At the RPBE level, interstitial C at the 52.2° Σ75 asymmetric GB in bcc Mo with (3 $\bar{4}$ 0)/(2 $\bar{1}$1 10) planes (rank 72 among 140 sites, lowest MLIP energy first, solute density 0.67 nm⁻²) (remark: not checked against measurements) shows a segregation energy from its most stable site in bulk Mo (negative if bound) of -0.84 eV.